compound & space group & system & theory & remark & substitution energy E$_{sub}$ [eV] \\
\hline
Mn$_4$RuCo$_3$ & Pmmm & cobalt-site copper (Cu$_\text{Co}$) (site 1 of 2), 1 in 12 & optPBE-vdW & doubtful: it includes the strain energy of another functional's geometry & 0.78 \\
BaIrIn2 & R3m & Ge substituting for In (site 2 of 2), 1 in 16 & GGA-PBEsol & - & -0.23 \\
Ag$_6$InAl & P4/mmm & silver-site lead (Pb$_\text{Ag}$) (next to 8 Ag, 2 Al and 2 In), 1 in 24 & r2SCAN+SOC & doubtful: it includes the strain energy of another functional's geometry & 0.88 \\
In$_4$N$_3$P & P3m1 & indium-site cadmium (Cd$_\text{In}$) (site 2 of 4), 1 in 16 & MACE-MPA-0 (machine-learned potential) & - & 0.60 \\
Ge4SSe3 & P21 & Ga substituting for Ge (site 4 of 4), 1 in 16 & HSE06 hybrid DFT & doubtful: it includes the strain energy of another functional's geometry & 0.17 \\
Ti$_2$GaN & P6$_3$/mmc & titanium-site niobium (Nb$_\text{Ti}$), 1 in 16 & r2SCAN+SOC & - & 1.00 \\
W$_2$MoTe$_6$ & P$\bar{6}$m2 & molybdenum-site niobium (Nb$_\text{Mo}$), 1 in 4 & optB88-vdW & doubtful: it includes the strain energy of another functional's geometry & -0.50 \\
Heusler FeCo$_2$Ga & - & iron-site rhodium (Rh$_\text{Fe}$), 1 in 8 & optPBE-vdW & doubtful: it includes the strain energy of another functional's geometry & 0.70 \\
C15 ZrMo$_2$ & Fd$\bar{3}$m & zirconium-site niobium (Nb$_\text{Zr}$), 1 in 8 & r2SCAN meta-GGA & - & 0.61 \\
In$_8$PAs$_7$ & Pmm2 & arsenic-site carbon (C$_\text{As}$) (site 5 of 5), 1 in 14 & HSE06 hybrid DFT & doubtful: it includes the strain energy of another functional's geometry & 3.93 \\
Sr$_2$Cu$_3$O$_5$ & Cmmm & strontium-site indium (In$_\text{Sr}$), 1 in 8 & SOGGA & doubtful: it includes the strain energy of another functional's geometry & 3.29 \\
A15 Mo3Al & Pm-3n & Ti substituting for Al, 1 in 8 & HSE06 hybrid DFT & doubtful: it includes the strain energy of another functional's geometry & 0.90 \\
NiCu$_2$Al$_3$ & P4/mmm & copper-site cobalt (Co$_\text{Cu}$), 1 in 8 & HSE06 hybrid DFT & - & -0.54 \\
MnAl$_2$Si & P6$_3$/mmc & aluminum-site tin (Sn$_\text{Al}$), 1 in 16 & HSE06 hybrid DFT & - & 1.17 \\
NaCoF3 & Cmcm & O substituting for F (site 1 of 2), 1 in 18 & GGA-PBEsol & doubtful & 1.19 \\
Sn5Ge2Si5 & P1 & Pb substituting for Sn (site 1 of 5), 1 in 10 & DFT-LDA & doubtful: it includes the strain energy of another functional's geometry & 0.62 \\